r2SCAN+SOC gives SrLa2ThN4 (Fmm2) a SOC-induced valence-band spin splitting of 18 meV, a spin-splitting parameter α of the valence band of 0.19 eV Å and a CB spin splitting of 0.00 meV.